Mg₂SiO₄ in P3̄m1, under an applied pressure of 7.5 GPa
functional: PBE+D3(BJ)
remark: doubtful: it includes the strain energy of another functional's geometry
enthalpy difference with respect to the Pnma structure: 67.80 meV per atom

PdSi in Pmmn, under an applied pressure of 1.5 GPa
functional: r²SCAN
remark: doubtful: it includes the strain energy of another functional's geometry
enthalpy difference with respect to the Pnma structure: 53.71 meV per atom